Compound; Symmetry; Case; Method; Remark; Result
Mg4ZrAg5; P4/mmm; (110) surface, 6.8 Å film; mBEEF; doubtful; DOS within ~0.2 eV of E_F 0.480 states/eV per atom
monoclinic MnSn2Te4; C2/m, monoclinic; -; HSE06; -; "DOS within ~0.2 eV of E_F 0.287 states/eV per atom; degree of spin polarisation around E_F 2.26 %; max. atomic spin moment m_s 4.306 μ_B"
rhombohedral AgV3S6; R-3, rhombohedral; -; rMS-RPBEl; -; DOS within ~0.2 eV of E_F 0.548 states/eV per atom
tetragonal AlIr8 (001); I4/mmm, tetragonal; 7.7 Å film; TM; -; DOS within ~0.2 eV of E_F 1.236 states/eV per atom
orthorhombic Hf4O (110); Fdd2, orthorhombic; 14.9 Å film; HISS; -; DOS within ~0.2 eV of E_F 0.456 states/eV per atom
RhPtGe2; Pmn21; -; rev-vdW-DF2; -; DOS within ~0.2 eV of E_F 0.187 states/eV per atom
tetragonal AgSc3Mg4; P4/mmm, tetragonal; -; r²SCAN; -; DOS within ~0.2 eV of E_F 0.854 states/eV per atom
tetragonal ordered Ta3W0.5Mo0.5 (100); I4/mmm, tetragonal; 4.6 Å film; HSE06; doubtful; DOS within ~0.2 eV of E_F 1.178 states/eV per atom
orthorhombic NiRu2; Cmcm, orthorhombic; -; r²SCAN; -; DOS within ~0.2 eV of E_F 1.089 states/eV per atom
Sc4Ir3; R-3m; (0001) surface, 21.9 Å film; rev-vdW-DF2; -; DOS within ~0.2 eV of E_F 0.563 states/eV per atom
orthorhombic GaY2Te (001); Cmcm, orthorhombic; 8.2 Å film; r²SCAN; -; DOS within ~0.2 eV of E_F 0.770 states/eV per atom
La2H5; I41/amd; (110) surface, 3.9 Å film; r²SCAN; -; DOS within ~0.2 eV of E_F 0.196 states/eV per atom